DFT results

crystal & space group & theory & N(EF) [per eV per atom] \\
\hline
cubic Sc2CuZn & Fm-3m, no. 225 & DFT-r2SCAN & 0.69 \\
tetragonal VNiPd6 & P4/mmm, no. 123 & DFT-r2SCAN & 0.91 \\
rhombohedral Ba3Pt8Cu & R3m, no. 160 & DFT-r2SCAN & 0.63 \\
orthorhombic Sr2AgN & Cmcm, no. 63 & DFT-r2SCAN & 0.092 \\
tetragonal La2FeGa10 & I4/mmm, no. 139 & DFT-r2SCAN & 0.24 \\
orthorhombic BaAgIn4 & Cmcm, no. 63 & DFT-r2SCAN & 0.32 \\
orthorhombic Au4Ga3Sn & Pmm2, no. 25 & DFT-r2SCAN & 0.28 \\
Sr2Pt6SbAs & Pmmn & DFT-r2SCAN & 0.37 \\
monoclinic Rh6Ir2Cu & C2/m, no. 12 & DFT-r2SCAN & 1.17 \\
rhombohedral Cs3Np3SnSe8 & R-3m, no. 166 & r²SCAN+rVV10 & 0.31 \\
orthorhombic ordered Sr0.5Ca0.5Si & Amm2, no. 38 & DFT-r2SCAN & 0.31 \\
tetragonal Ti2Ta2Pt & I4/mmm, no. 139 & DFT-r2SCAN & 0.81 \\